Calculated properties

a free-standing (112) slab of tetragonal (P42/nmc) Hf<sub>0.5</sub>Zr<sub>0.5</sub>O<sub>2</sub> with 8 cation layers (hkl for a 3.6 × 3.6 × 5.2 Å cell, Hf/Zr planes alternating, 1 × (O → 2 Cl) per face per 37 Å²) was studied in one-shot HSE06 on r²SCAN+rVV10 orbitals and geometries (remark: not checked against measurements; the film left that phase as it relaxed, and what it became depends on the search), where its excess energy per surface area (mean of both faces, relative to the crystal and free HCl and H2O at 0 K) equals 0.273 J/m² and its energy relative to the bulk monoclinic (P21/c) phase and free HCl and H2O at 0 K equals 204.0 meV per cation. a free-standing (101) film of 8 cation layers cut from polar orthorhombic (Pca21) HfO2 (polar axis c, with 2 × (F⁻ added on the positive face and O replaced by F on the negative face) per 36 Å² cell) was studied in one-shot HSE06 on r²SCAN+rVV10 orbitals and geometries (remark: not checked against measurements; includes the effect of the field from its faces' net charge; it may have no barrier to the lower form; only metastable), where its excess energy per surface area (mean of both faces, relative to the crystal and free HF and H2O at 0 K) equals 0.824 J/m², its energy relative to the bulk monoclinic (P21/c) phase and free HF and H2O at 0 K equals 305.8 meV per cation and its energy change from the bare film (per pair of charges put on the faces, taking up HF and giving off H2O, negative if favorable) equals -2.516 eV. Within LDA on r²SCAN+rVV10 geometries, a free-standing (011) film of 8 cation layers cut from polar orthorhombic (Pca21) ZrO2 (polar axis c, with 3 H2O taken up on each face per 38 Å² cell) (remark: not checked against measurements; includes the effect of the field from its faces' net charge) is found to have an excess energy per surface area (mean of both faces, relative to the crystal and free H2O at 0 K) of -0.354 J/m² and an energy relative to the bulk monoclinic (P21/c) phase and free H2O at 0 K of -64.4 meV per cation.